When the reaction NH* + O* → OH* + N* on Si-terminated tetragonal MoSi2(112) is calculated with RPBE//rev-vdW-DF2 (remark: not checked against measurements; the surface itself rearranges), the reaction energy (each species adsorbed separately) is -0.22 eV.

We ran optB88-vdW//r2SCAN+rVV10 on the reaction O-H* + SiMe3Cl → O-SiMe3* + HCl (SiMe3Cl = chlorotrimethylsilane) on amorphous Al₂O₃ surface bearing 7.2 OH groups per nm² (1.11 nm² supercell) (remark: not checked against measurements; one patch of a glass that a learned potential made; other bonds change too; the slab has a lower form) and found that its reaction energy (from the separated reactants to the adsorbed products) is -0.82 eV, its reaction energy (from the separated reactants to the separated products) is -0.46 eV and its desorption energy of the gaseous product is 0.36 eV.

When the etch step *IrBr2 + *Br → IrBr3(g) (the Ir is an adatom, and takes Br from the terrace) on Ir(111) with a terrace Br coverage of 3.9 nm⁻² (1.02 nm² surface cell) is calculated with r2SCAN+rVV10 (remark: not checked against measurements; a structure isn't fully relaxed), the reaction energy (to the adsorbed product in its lowest form found) is -0.08 eV.

When the reaction CCO* → C2* + O* on Mo(321) is calculated with optB88-vdW//rev-vdW-DF2 (remark: not checked against measurements), the reaction energy (each species adsorbed separately) is -1.64 eV.

We ran rev-vdW-DF2//r2SCAN+rVV10 on the reaction [C4H9S]* + Mo(MeCp)(CO)2(NO) → [C4H9S]Mo(MeCp)(CO)(NO)* + CO (Mo(MeCp)(CO)2(NO) = dicarbonyl(methylcyclopentadienyl)(nitrosyl)molybdenum) at a full inhibitor layer of butanethiol (bound by BuSH → C4H9S* + ½ H2; 5.6 per nm²), less one molecule per cell, on TiN (100), bare (1.78 nm² supercell) (remark: not checked against measurements; other bonds change too; the reference layer relaxed to a lower form) and found that its reaction energy (from the separated reactants to the adsorbed products) is 1.00 eV and its reaction energy (from the separated reactants to the separated products) is 1.13 eV.

When the etch step (*Si)SiF3 + HCl(g) → *SiH + SiClF3(g) (HCl breaking the last Si-Si back bond; once the site has reacted with 2 HF) on Si(100)-(2×1) passivated with one H per dimer atom (two per dimer) (1.18 nm² surface cell) is calculated with rev-vdW-DF2//r2SCAN+rVV10 (remark: not checked against measurements; other bonds change too; the product probably lies well above its usual form), the reaction energy (from the separated reactants to the separated products) is -0.02 eV.

When CHNH₂* -> CHNH* + H* on RhSi(011) with the MnP structure, Si-terminated, in the b < a < c setting is calculated with rev-vdW-DF2 (remark: not checked against measurements), the reaction energy (each species adsorbed separately) is -0.15 eV.

When the surface reaction SiI₂CH₂CHCH₂* → SiICH₂CHCH₂* + I* on the Si-terminated IrSi(011) surface (axes b < a < c) is calculated with rev-vdW-DF2 (remark: not checked against measurements), the reaction energy (each species adsorbed separately) is -0.63 eV.

We ran optB88-vdW//r2SCAN+rVV10 on the reaction Si-H* + Hf(NMe2)4 → Si-Hf(NMe2)3* + HNMe2 (Hf(NMe2)4 = tetrakis(dimethylamido)hafnium) on Si₀.₅Ge₀.₅(100)-2×1 surface with one hydrogen atom bonded to each end of every dimer (1.22 nm² supercell) (remark: not checked against measurements; one random arrangement of the alloy) and found that its reaction energy (from the separated reactants to the adsorbed products) is -0.84 eV, its reaction energy (from the separated reactants to the separated products) is -0.28 eV and its desorption energy of the gaseous product is 0.56 eV.

We ran RPBE//rev-vdW-DF2 on the reaction CH3NHCH* → CH3NHC* + H* on Cu(111) (remark: not checked against measurements) and found that its reaction energy (each species adsorbed separately) is 0.20 eV.

When the elementary step AlH₃Br* + TiBr₃* → TiHBr₃* + AlH₂Br* on the Al-terminated (110) surface of γ-TiAl is calculated with RPBE//rev-vdW-DF2 (remark: this method puts whole depositions too far uphill; a bond is so stretched that an adsorbate may be little more than its pieces; may include the slab's own magnetism), the reaction energy (each species adsorbed separately) is -0.16 eV.

When the etch step (*N)2(*NH)Si(NH2) + HF(g) → (*N)2(*NH)SiF + NH3(g) (HF replacing NH2, with a neighbouring group of the surface as the proton's relay) on a-Si₃N₄ surface model with 4.3 NH₂ sites and 4.3 NH sites per nm² (initial coordination shell of the reacting Si: 4 N at 1.71, 1.71, 1.81 and 1.85 Å, scissile bond 1.71 Å, supercell area 1.16 nm²) is calculated with r2SCAN+rVV10 (remark: not checked against measurements; its edge-sharing tetrahedra may be unusually reactive; one patch of a glass that a learned potential made; one site of one small amorphous model; other bonds change too; the surface is metastable, as it has a lower form), the reaction energy (from the separated reactants to the separated products) is -0.98 eV, the reaction energy (from the separated reactants to the adsorbed products, before desorption) is -1.32 eV and the desorption energy of the gaseous product is 0.35 eV.

We ran RPBE//rev-vdW-DF2 on the reaction SiCH3* → CH3* + Si* on Si-terminated C49-TiSi2(021) (axes a < c < b) (remark: not checked against measurements) and found that its reaction energy (each species adsorbed separately) is 0.24 eV.

We ran optB88-vdW//r2SCAN+rVV10 on the reaction [C2H5O]* + Mo(NtBu)2(NMe2)2 → NMe2* + [C2H5O]Mo(NtBu)2(NMe2) (Mo(NtBu)2(NMe2)2 = bis(tert-butylimido)bis(dimethylamido)molybdenum) at a full inhibitor layer of ethanol (bound by EtOH → C2H5O* + ½ H2; 6.7 per nm²) on bare W(110) slab (1.48 nm² supercell) (remark: not checked against measurements; the separated products may be too high) and found that its reaction energy (from the separated reactants to the separated products) is 1.06 eV.

When the reaction Rh(cod)* + O* → Rh(cyclo[CH2CH2CHCHCH2CHCHCH])* + OH* on Rh(211) (cod: 1,5-cyclooctadiene) is calculated with r2SCAN+rVV10//rev-vdW-DF2 (remark: this method puts whole depositions too far uphill; the slab's lower magnetic state isn't used), the reaction energy (each species adsorbed separately) is -0.46 eV.

We ran r2SCAN+rVV10 on the etch step (*Ge)GeF3 + H2O(g) → *GeH + GeF3(OH)(g) (H2O breaking the last Ge-Ge back bond; once the site has reacted with 2 HF) on Ge(100)(2×1) with two H atoms per dimer (one on each Ge) (1.28 nm² surface cell) (remark: not checked against measurements; may include the relief of strain in an etched pit) and found that its reaction energy (from the separated reactants to the separated products) is 0.62 eV, its reaction energy (from the separated reactants to the adsorbed products, before desorption) is 0.14 eV and its desorption energy of the gaseous product is 0.48 eV.

We ran r2SCAN+rVV10//rev-vdW-DF2 on the reaction CpH* → (Cp)* + H* on Al/Co-terminated CoAl(110) (remark: not checked against measurements; the slab's lower magnetic state isn't used) and found that its reaction energy (each species adsorbed separately) is -0.09 eV.

We ran rev-vdW-DF2 on the reaction Ti(N(CH3)2)2(CH3)Cl* + H* → Ti(N(CH3)2)2Cl* + CH4* on Al-terminated Al3Ti(110) (remark: this method puts whole depositions too far uphill) and found that its reaction energy (each species adsorbed separately) is -0.57 eV.

We ran r2SCAN+rVV10//rev-vdW-DF2 on the reaction CH3* → CH2* + H* on Sc/Si-terminated ScSi(010) (axes c < a < b) (remark: not checked against measurements; the program warned about an electronic state) and found that its reaction energy (each species adsorbed separately) is 0.65 eV.

We ran optB88-vdW//r2SCAN+rVV10 on the reaction Ru(EtCp)2 → C14H17Ru* + H* (by C-H scission; Ru(EtCp)2 = bis(ethylcyclopentadienyl)ruthenium) at a full inhibitor layer of ethanethiol (bound by EtSH → C2H5S* + ½ H2; 6.3 per nm²), less one molecule per cell, on bare Ru(0001) slab (1.57 nm² supercell) (remark: not checked against measurements) and found that its reaction energy (from the separated reactants to the adsorbed products) is 0.11 eV.

When the dissociation step *CNH → *NH + *C on the Si-terminated (111) facet of CoSi₂ is calculated with optB88-vdW//rev-vdW-DF2 (remark: not checked against measurements; the surface itself rearranges), the reaction energy (each species adsorbed separately) is 0.91 eV.

When SiHF₂* → SiF₂* + H* on the Si-terminated tetragonal WSi₂(112) surface is calculated with RPBE//rev-vdW-DF2 (remark: not checked against measurements), the reaction energy (each species adsorbed separately) is -0.08 eV.

When the reaction Si-F + HCl → Si-Cl + HF of one molecule with one Si-F bond in FSG (SiOF) with 7 at.% F (modeled as Si₃₆F₈O₆₈) (one 1.58 Å bond selected for low TS energy, d(Si–F) = 1.58 Å and d(Si–O) = 1.61, 1.61, 1.61 Å at the attacked Si, leaving F bonded to 1 Si) is calculated with r2SCAN+rVV10 (remark: this method missed its lab check on reaction energies; the glass is a bond-switching model), the reaction energy (from the free gas and the empty glass, with the by-product removed to the gas, negative if favourable) is 0.47 eV.

We ran RPBE//r2SCAN+rVV10 on the etch step *NbOCl2 + *Cl → NbOCl3(g) (the Nb is an adatom, and takes Cl from the terrace) on Nb(110) with 3.3 Cl per nm² on its terrace (1.23 nm² cell) (remark: not checked against measurements; the initial surface has a lower form) and found that its reaction energy (to the separated products) is 2.44 eV, its reaction energy (to the adsorbed products, before desorption) is 0.26 eV and its reaction energy (to the adsorbed product in its lowest form found) is -0.10 eV.

When the reaction cyclo[CH2CH2CH2CH2CH]* → cyclo[CH2CH2CH2CHCH]* + H* on Ni/Si-terminated NiSi(111) is calculated with r2SCAN+rVV10//rev-vdW-DF2 (remark: not checked against measurements), the reaction energy (each species adsorbed separately) is -0.36 eV.

When *CH₃ → *CH₂ + *H on TaSi₂(101̄2) (Si-terminated) is calculated with optB88-vdW//rev-vdW-DF2 (remark: not checked against measurements; the surface itself rearranges), the reaction energy (each species adsorbed separately) is 0.14 eV.

We ran r2SCAN+rVV10 on the reaction O-[C4H12NSi]* + Ti(NMe2)4 → O-Ti(NMe2)3* + [C4H12NSi]NMe2 (Ti(NMe2)4 = tetrakis(dimethylamido)titanium) at a full inhibitor layer of bis(dimethylamino)dimethylsilane (bound by SiMe2(NMe2)2 + H* → SiC4H12N* + C2H7N; 2.1 per nm²), less one molecule per cell, on amorphous SiO₂ surface bearing 4.1 OH groups per nm² (1.45 nm² supercell) (remark: not checked against measurements; one patch of a glass that a learned potential made; the reference layer relaxed to a lower form; the slab has a lower form) and found that its reaction energy (from the separated reactants to the adsorbed products) is -0.06 eV and its reaction energy (from the separated reactants to the separated products) is -0.21 eV.

When the dissociation step HCl(a) → Cl(a) + H(a) on CsCl-type RuSi(110) terminated by both Ru and Si is calculated with r2SCAN+rVV10//rev-vdW-DF2 (remark: not checked against measurements), the reaction energy (each species adsorbed separately) is -0.75 eV.

We ran r2SCAN+rVV10 on the ligand transfer F* + Si(CH3)4 → CH3* + SiF(CH3)3, which hands CH3 to a top Mg atom (originally bonded to 5 F) on MgF₂ (110) (1.58 nm² surface cell) (remark: not checked against measurements; the ligand ends on another atom) and found that its reaction energy (from the separated reactants to the separated products) is 1.36 eV and its desorption energy of the gaseous product is 0.44 eV.

We ran ωB97M-V//r2SCAN+rVV10 on the reaction O-H* + Ru(tmm)(CO)3 → O-Ru(CO)3(tmm·H)* (Ru(tmm)(CO)3 = tricarbonyl(trimethylenemethane)ruthenium) at a full inhibitor layer of 3-hexyne (bound by hexyne + H* → C6H11*; 3.0 per nm²) on hydroxylated monoclinic ZrO₂(1̄11) with 4.5 bridging OH nm⁻² (1.33 nm² supercell) (remark: not checked against measurements) and found that its reaction energy (from the separated reactants to the adsorbed products) is 2.47 eV.

We ran r2SCAN+rVV10//rev-vdW-DF2 on CHC(C)C* → CCC* + CH* on Ni(111) (remark: not checked against measurements) and found that its reaction energy (each species adsorbed separately) is -0.54 eV.

When the reaction BuPO3H2 → O2P(OH)Bu* + H* (by O-H scission; BuPO3H2 = butylphosphonic acid) on Cu2O(100) with 5.6 bridging OH per nm² (a model of copper's native oxide) (1.43 nm² cell) is calculated with optB88-vdW//r2SCAN+rVV10 (remark: not checked against measurements), the reaction energy (from the separated reactants to the adsorbed products) is -1.56 eV.